Computed values

| compound | system | functional | remark | reaction free energy at 25 °C [kJ mol⁻¹] |
|---|---|---|---|---|
| aqueous reaction H2O + H4O6Si2 (SMILES O[Si]1(O)O[Si](O)(O)O1) → Si(OH)3(OSi(OH)3) | undissociated molecules at 1 mol/L in pure water, no explicit solvent | ωB97M-V/C-PCM//B3LYP-D4 | checked against only a few measurements | -78.4 |
| Si(CH₃)₃(NHSiH₃) + H₂O reaction yielding Si(OH)(CH₃)₃ + SiH₃(NH₂) in water | undissociated molecules at 1 mol/L in pure water, no explicit solvent | r2SCAN-D4/SMD//B3LYP-D4 | checked against only a few measurements | -41.7 |